DFT results

* KIrS2 [P-3m1]: DFT (PBEsol) compression modulus 78 GPa
* ordered Hf₀.₅Ti₀.₅TaSeTe₃ [P1, triclinic]: OFR2 D(E) averaged from about 0.4 eV below to about 0.4 eV above E_F 0.543 states/eV per atom
* Ir₂Ni₂Ru₃ [R3̄m, rhombohedral], biaxially strained by +1% in the (101̄0) plane: hybrid DFT (HSE06) calculated band gap 0.00 eV
* MoN₄Na₂Si [I4̄, tetragonal]: HISS calculated direct band gap 4.255 eV
* ordered Ba₀.₅Ca₀.₅AgAs [P3̄m1, trigonal], ε_[112̄0] = +1.5%, uniaxial: BEEF-vdW energy difference ΔE with respect to the unstrained lattice 1.353 meV atom⁻¹, applied uniaxial stress (σ > 0 for tension) 1.146 GPa
* ordered Mg₀.₂₅Hg₀.₂₅Zn₀.₅Se₀.₅S₀.₅ [Cm, monoclinic]: DFT (PBEsol) compression modulus 60 GPa
* ordered Sn₀.₃₇₅Ge₀.₆₂₅Se [Cm, monoclinic], Cm configuration, 25% heteroatomic pairs: sX-LDA (remark: doubtful: it includes the strain energy of another functional's geometry) total energy with respect to the Cm configuration with 75% unlike-atom pairs 3.806 meV atom⁻¹
* Pb4BiSbBr2 [Imma]: SevenNet-l3i5 (machine-learned potential) transverse acoustic velocity v_T in polycrystalline form 0.894 km s⁻¹, elastic Debye temperature θ_D 91.99 K
* ClCoTe [C2/m, monoclinic]: r2SCAN+rVV10 formation energy per atom -0.52 eV/atom
* Ge₅Si [P2₁/m, monoclinic]: DFT (r2SCAN) crystallographic density D_x 4.864 g/cm³, avg. NN distance r_NN 2.419 Å, a 6.889 Å, cell parameter along the b axis 3.981 Å, lattice constant c 9.742 Å, lattice parameter β (conventional cell) 90.03 °
* AlAsIn₄N₄ [I4̄m2, tetragonal]: MACE-MPA-0 (machine-learned potential) (remark: without LO-TO splitting) maximum zone-center phonon frequency (no LO-TO splitting) 585 1/cm
* CoNi₆Pt [Pmm2, orthorhombic]: DFT (LDA) D(E) averaged from about 0.2 eV below to about 0.2 eV above E_F 1.482 states/eV per atom, spin polarisation in the vicinity of the Fermi level -74.70 %, maximum site-projected spin moment 1.875 Bohr magnetons
* CuRu₂Zr₃ [P4/mmm, tetragonal], cell parameters taken from Zr₃Fe₂Cu: DFT (PBEsol) D(E) averaged from about 0.2 eV below to about 0.2 eV above E_F 0.593 states/eV per atom
* MoO₆W₂ [P3̄1m, trigonal]: MS-PBEl (remark: doubtful: it includes the strain energy of another functional's geometry) formation energy per atom -1.60 eV/atom
* C₁₀H₁₂P₂O₄ [P1̄, triclinic], P = 1 GPa: DFT (LDA) electron effective mass m* 1.50 m_e
* AlPd₃ [Pm3̄m, cubic]: DFT (r2SCAN) elastic stiffness coefficient c44 90.21 GPa, Hill-averaged Poisson ratio 0.359, isotropic aggregate V_P 5.134 km s⁻¹, transverse acoustic velocity v_T in polycrystalline form 2.410 km s⁻¹, elastic Debye temperature θ_D 330.9 K